Relaxed structures from a DFT study of Li on Mg's site next to Ti on Mg's site in MgO (Fm-3m)

They can include metastable forms, forms that only their symmetry keeps from distorting, and reference structures, such as a clean host or a free molecule. Many lattices were held, and may come from another functional. Learned potentials proposed many of the starting structures, and made any amorphous part.

A supercell with the defect (1 Li, 78 Mg, 80 O and 1 Ti atoms, net moment 1 μB), relaxed in HSE06:
160
Lattice="4.2038 8.4076 -8.4076 8.4076 8.4076 4.2038 8.4076 -8.4076 4.2038" pbc="T T T"
Mg 4.208 8.377 -8.378
Li 4.278 6.348 -6.305
O 6.354 6.303 -6.305
Mg 8.404 6.307 -6.305
Mg 6.278 8.379 -6.306
O 8.41 2.099 -4.203
Mg 10.513 2.099 -4.2
Mg 4.226 4.235 -4.209
O 6.307 4.202 -4.205
Mg 8.406 4.207 -4.206
O 10.511 4.204 -4.204
Mg 12.61 4.201 -4.202
O 4.199 6.302 -4.15
Mg 6.279 6.308 -4.231
O 8.415 6.308 -4.198
Mg 10.507 6.304 -4.204
O 12.609 6.308 -4.202
O 6.308 8.41 -4.201
Mg 8.401 8.403 -4.211
O 10.511 8.418 -4.195
O 8.414 10.516 -4.2
Mg 10.513 10.497 -4.233
O 10.513 12.612 -4.195
Mg 6.301 0.004 -2.102
O 8.414 -0.009 -2.103
Mg 10.542 -0.008 -2.102
O 12.604 0.041 -2.102
O 2.102 2.106 -2.102
Mg 4.206 2.104 -2.1
O 6.308 2.1 -2.103
Mg 8.413 2.099 -2.104
O 10.504 2.105 -2.103
Mg 12.612 2.097 -2.102
O 14.718 2.106 -2.101
O 4.202 4.198 -2.097
Mg 6.308 4.207 -2.104
O 8.408 4.203 -2.103
Mg 10.508 4.202 -2.103
O 12.611 4.206 -2.102
Mg 14.71 4.201 -2.105
O 6.313 6.307 -2.097
Mg 8.403 6.304 -2.107
O 10.51 6.307 -2.101
Mg 12.61 6.303 -2.102
O 14.712 6.307 -2.102
O 8.417 8.419 -2.102
Mg 10.507 8.392 -2.103
O 12.602 8.415 -2.102
Mg 14.72 8.406 -2.102
Mg 8.381 10.5 -2.104
Mg 12.644 10.493 -2.102
O 14.718 10.508 -2.101
Mg 16.814 10.514 -2.1
O 10.504 10.588 -2.102
O 12.594 12.552 -2.102
Mg 14.703 12.643 -2.101
Ti 10.543 12.658 -2.102
Mg 6.3 -2.101 0.004
O 8.409 -2.107 0
Mg 10.541 -2.082 0.018
O 2.103 0.001 -0.001
Mg 4.198 -0.004 0.004
O 6.308 -0.001 -0.002
Mg 8.41 -0.002 -0.002
O 10.507 -0.01 -0.008
Mg 12.615 -0.03 -0.028
Mg 2.098 2.095 0.006
O 4.205 2.101 0
Mg 6.307 2.1 -0.003
O 8.409 2.098 -0.002
Mg 10.514 2.099 -0.004
O 12.61 2.105 0.005
Mg 14.705 2.096 -0.008
Mg 4.205 4.202 0
O 6.307 4.202 -0.003
Mg 8.41 4.202 -0.004
O 10.509 4.204 -0.002
Mg 12.607 4.202 -0.001
O 14.713 4.205 0.002
Mg 16.8 4.206 -0.016
Mg 6.307 6.307 -0.004
O 8.41 6.308 -0.004
Mg 10.509 6.304 0
O 12.611 6.308 -0.002
Mg 14.708 6.307 -0.004
O 16.817 6.301 -0.002
Mg 18.95 6.326 -0.019
Mg 8.405 8.408 0.001
O 10.51 8.418 -0.011
Mg 12.613 8.407 0.004
O 14.713 8.406 0
Mg 16.818 8.406 0
O 18.916 8.397 0.008
Mg 10.513 10.497 0.029
O 12.607 10.509 0.001
Mg 14.716 10.513 0
O 10.513 12.612 -0.009
O 4.211 -4.209 2.103
Mg 6.302 -4.205 2.106
O 8.411 -4.204 2.1
Mg 10.514 -4.202 2.119
O 6.308 -2.101 2.104
Mg 8.408 -2.101 2.103
O 10.503 -2.105 2.109
Mg 12.617 -2.1 2.105
O 4.212 0.006 2.103
Mg 6.305 -0.002 2.097
O 8.408 0 2.101
Mg 10.514 0.002 2.103
O 12.609 0.005 2.107
Mg 14.706 -0.005 2.096
Mg 4.197 2.096 2.098
O 6.307 2.106 2.101
Mg 8.413 2.105 2.099
O 10.508 2.1 2.1
Mg 12.608 2.097 2.097
O 14.714 2.106 2.101
O 4.208 4.204 2.103
Mg 6.311 4.206 2.084
O 8.406 4.197 2.095
Mg 10.509 4.207 2.101
O 12.609 4.203 2.102
Mg 14.694 4.202 2.101
O 16.821 4.2 2.101
O 18.855 6.217 2.101
O 6.301 6.303 2.094
Mg 8.414 6.308 2.098
O 10.514 6.307 2.094
Mg 12.603 6.307 2.107
O 14.71 6.302 2.1
Mg 16.778 6.322 2.101
O 8.408 8.414 2.095
Mg 10.506 8.402 2.111
O 12.61 8.409 2.101
O 8.403 6.301 4.15
O 8.407 -6.303 4.2
O 10.509 -4.203 4.207
Mg 10.509 -2.101 4.205
O 12.611 -2.102 4.205
Mg 8.411 0 4.2
O 10.508 0.001 4.207
Mg 12.612 0.002 4.203
O 14.715 0.003 4.201
O 8.403 2.101 4.203
Mg 10.511 2.106 4.204
O 12.611 2.103 4.204
Mg 14.708 2.101 4.206
O 16.821 2.109 4.199
Mg 8.43 4.236 4.208
O 10.509 4.202 4.205
Mg 12.606 4.208 4.208
O 14.715 4.203 4.201
Mg 16.8 4.207 4.219
Mg 10.482 6.308 4.232
O 12.616 6.306 4.199
Mg 12.614 -2.101 6.304
O 12.614 -0.001 6.306
Mg 14.718 0.001 6.304
O 14.714 2.1 6.306
Mg 16.813 2.096 6.315
